Task: estimate the r2SCAN+U result for FeMoO3 (space group P-31c).
Answer: bulk elastic modulus 196 GPa

Q: What does DFT-r2SCAN give for LuFe4P2 (space group P42/mnm) (no spin)?
A: The mean atomic volume is 12.0 Å^3/atom.

Q: What does DFT-r2SCAN give for TaFe3C (space group P4/mmm)?
A: The mean atomic volume is 12.0 Å^3/atom.

Task: estimate the r2SCAN+rVV10 result for Mg<sub>2</sub>HgO<sub>3</sub> (space group R-3m).
Answer: mass density 7.06 g/cm³, energy relative to competing phases 22 meV per atom and cohesive energy (E<sub>coh</sub>) 4.30 eV per atom

Task: estimate the r2SCAN+rVV10 result for MgMn<sub>2</sub>Te<sub>3</sub> (space group P6<sub>3</sub>/mcm).
Answer: shear modulus of elasticity 26 GPa and Young modulus 68 GPa

Task: estimate the r2SCANh result for Be2C (space group P63mc).
Answer: calculated E<sub>g</sub>^dir 4.20 eV, mass density 2.39 g/cm³ and energy relative to competing phases 154 meV per atom
Experiment gives Be2C (CaF2 type, Fm-3m) a density of 2.437 g/cm³ (X-ray).

Task: estimate the a learned potential, quasi-harmonic to first order, on a structure that the potential relaxed and DFT didn't result for YAlO3 (space group Pnma).
Answer: α<sub>c</sub> (300 K, MLIP) 8.9 ppm/K
When YAlO3 (Pnma) is measured, the linear thermal expansion coefficient is 9 10⁻⁶/K (perovskite, single crystal).

Q: What does r2SCAN+rVV10 give for ZnSi<sub>2</sub>O<sub>5</sub> (space group P2<sub>1</sub>/c)?
A: The mean atomic volume is 12.2 Å^3/atom.